DFT results

| crystal | case | theory | unit-cell parameter a [Å] | unit-cell parameter b [Å] | unit-cell edge length c [Å] | mean dopant-site bond length (CN = 4) [Å] | relative change in volume per atom [%] |
|---|---|---|---|---|---|---|---|
| chalcostibite CuSbS$_2$ | Cu-site Zn ($\mathrm{Zn_{Cu}}$), 12.5% Zn | DFT-PBE | 6.138 | 3.864 | 14.49 | 2.365 | 0.884 |